Simulation summary

At the r2SCAN+rVV10 level, a wurtzite-phase Ga$_{0.67}$Sc$_{0.33}$N (0001) layer between two grounded Ti-terminated TiC (111) contacts (8 cation planes thick, ordered alloy with zigzag chains of the rarer cation, rock-salt TiC strained to fit the film, single domain, at the interface that the polarization points toward) (remark: not checked against measurements; the electrode is strained by up to 6.3%; an interface reacted; the film reconstructed here) shows an area-normalised count of contacts from film nitrogen to electrode titanium of 31.7 per nm², a shortest contact distance between film N and electrode Ti atoms of 1.98 Å, an average N(film)–Ti(electrode) contact distance of 2.05 Å, an area-normalised count of contacts from film gallium to electrode titanium of 17.6 per nm², a shortest contact distance between film Ga and electrode Ti atoms of 2.76 Å and an average Ga(film)–Ti(electrode) contact distance of 3.05 Å.